First-principles data

Ac2CuSbTe2Se3 [Pnma] by r²SCAN -> modulus of rigidity (G) 17 GPa, E 46 GPa